DFT results

We ran LAK on r2SCAN geometries on an In atom (bonded to 5 O and 1 H; to 5 O without the defect; 1.93 Å from the defect) at interstitial H (charge -1; as H on metal; nearest metals Zn at 1.6 Å, In at 1.9 Å, Zn at 2.6 Å, Ga at 3.0 Å and In at 3.3 Å) in amorphous InGaZnO4 (remark: such values missed their lab check, which had only other elements; a learned potential made the glass; usually not the lowest form at this charge) and found that its ¹¹⁵In C_Q is -118 MHz.